At the DFT (r2SCAN) level, Y2MgPdO6 [P21/c] shows a density of 5.90 g/cm³, an energy above competing phases of 10 meV/atom and a cohesive energy of 5.84 eV/atom. At the DFT (r2SCAN) level, Ca2ZnAl2GeSi2 [P3m1] shows a bulk modulus of 63 GPa. At the DFT (r2SCAN) level, Li2CaMgAl2N4 [P21] shows a density of 2.93 g/cm³, an energy above competing phases of 38 meV/atom and a cohesive energy of 4.47 eV/atom. According to DFT (r2SCAN), a (101) slab of ThRu2B2 [Fddd] has a surface energy of 2.11 J/m². According to hybrid DFT (HSE06), Bi6TeO12 [R-3] has a theoretical band gap of 3.53 eV. In the lab, Li2O (Fm-3m) shows a formation enthalpy of -142.4 kcal/mol (fluorite type, 298 K). At the HSEsol level, Li2O [Fm-3m] shows an energy of formation of -1.93 eV per atom. At the DFT (r2SCAN) level, the (116) surface of BeZnGe2As4 [P-42c] shows a surface energy of 0.84 J/m². At the r2SCAN+U level, La2Mo2O9 [Cmc21] shows an energy of formation of -2.72 eV per atom.